Computed values

At the r2SCAN+U level, Mn4NaO8 (space group P42/m) (element: Na) shows a voltage averaged over the extraction of all sodium of 3.19 V.